Computed values

[r2SCAN] Ge₂TeS₃ [C2], +1% uniaxial strain along [010] (remark: doubtful): hole mass (harmonic mean over directions) = 1.412 m_e
[LDA] C₂₂H₂₄S₂ [P1̄], at 1.5 GPa (remark: doubtful): hole mass (harmonic mean over directions) = 2.562 m_e
[MS-PBEl] Ga₂SeS [P2₁/m]: hole mass (harmonic mean over directions) = 0.407 m_e
[r2SCAN] CaAl2ZrO6 [R32]: hole mass (harmonic mean over directions) = 1.012 m_e
[r2SCAN+D3(BJ)] Cu₂ZrS₃ [P2₁/m] (remark: doubtful): hole mass (harmonic mean over directions) = 1.014 m_e
[PBEsol] Rb₂SiH₅F [I4mm]: hole mass (harmonic mean over directions) = 1.371 m_e
[rVV10] ZrTeBrI [R3m]: hole mass (harmonic mean over directions) = 1.007 m_e
[SCAN] Au₂Al₂S₃Te [C2]: hole mass (harmonic mean over directions) = 0.564 m_e
[r2SCAN+rVV10] C₅FeO₅ [C2/c], -1.2% biaxial strain in the (100) plane (remark: doubtful): hole mass (harmonic mean over directions) = 5.883 m_e
[WC] NaBaHgBi [F4̄3m] (remark: doubtful): hole mass (harmonic mean over directions) = 0.209 m_e
[LDA] CsGeO₆Br [P312] (remark: doubtful): hole mass (harmonic mean over directions) = 6.138 m_e
[r2SCAN] LiSeO4 [P-1] (remark: doubtful): hole mass (harmonic mean over directions) = 5.393 m_e
[r2SCAN] WMo2S6, sheet: hole mass (harmonic mean over directions) = 4.530 m_e
[r2SCAN+D3(BJ)] BiAt₃ [R3̄]: hole mass (harmonic mean over directions) = 0.899 m_e, shear modulus (Hill average) = 6.64 GPa, Young's modulus (Hill average) = 16.76 GPa, elastic constant C11 = 23.91 GPa, elastic constant C12 = 7.48 GPa
[PBEsol] GaAl3N4 [C2/m] (remark: doubtful): hole mass (harmonic mean over directions) = 0.807 m_e
[AM05] YAuO₂ [P6₃/mmc], +3% uniaxial strain along [11-20], other dimensions held: hole mass (harmonic mean over directions) = 0.818 m_e
[TASK] Na₂LiPSe₄ [I4̄]: hole mass (harmonic mean over directions) = 1.057 m_e, median energy of the optical transitions = 7.817 eV
[PBEsol] K₂CdSnI₆ [R3], +2% biaxial strain in the (0001) plane, other dimensions held: hole mass (harmonic mean over directions) = 0.688 m_e, energy relative to the unstrained cell = 4.431 meV/atom, mean in-plane stress, positive in tension = 0.861 GPa
[LDA] C₆Cl₂N₂S₄ [P2₁/c], +2.4% biaxial strain in the (001) plane: hole mass (harmonic mean over directions) = 3.523 m_e
[HLE17] Sc2S3 [Fddd]: hole mass (harmonic mean over directions) = 0.572 m_e
[GFN1-xTB (tight binding)] zincblende SiGe [F4̄3m], +1% uniaxial strain along [001]: hole mass (harmonic mean over directions) = 0.206 m_e, energy relative to the unstrained cell = 0.571 meV/atom, uniaxial stress, positive in tension = 0.802 GPa
[PBEsol] LiIrSi₂O₆ [R3] (remark: doubtful): hole mass (harmonic mean over directions) = 3.842 m_e
[rev-vdW-DF2] InSnS3 [C2/m], on the lattice of InGeS3 (remark: doubtful): hole mass (harmonic mean over directions) = 0.599 m_e
[r2SCAN+rVV10] Cs₃SO₄H [P4̄3m]: hole mass (harmonic mean over directions) = 0.545 m_e
[PBEsol] MnTiF6 [R-3] (remark: doubtful): hole mass (harmonic mean over directions) = 1.576 m_e
[TASK] CS₂ [P4₂/mnm] (remark: doubtful): hole mass (harmonic mean over directions) = 1.378 m_e
[PBEsol] CuBSSe [Cc], at 12 GPa: hole mass (harmonic mean over directions) = 0.325 m_e
[rVV10] C₁₂H₁₆NiO₂S₈ [P1̄], at 4 GPa (remark: doubtful): hole mass (harmonic mean over directions) = 1.220 m_e
[PBEsol] MgAl2GeO6 [R-3]: hole mass (harmonic mean over directions) = 2.187 m_e, shear modulus (Hill average) = 87.51 GPa, Young's modulus (Hill average) = 217.7 GPa, elastic constant C11 = 399.3 GPa, elastic constant C12 = 112.0 GPa
[r2SCAN+D3(BJ)] GaSBr [Amm2]: hole mass (harmonic mean over directions) = 0.773 m_e
[PBEsol+D3] Al2CS [I-42d] (remark: doubtful): hole mass (harmonic mean over directions) = 0.479 m_e
[HSE06] Na2CdBr4 [Cmmm], -2.25% uniaxial strain along [001] (remark: doubtful): hole mass (harmonic mean over directions) = 1.528 m_e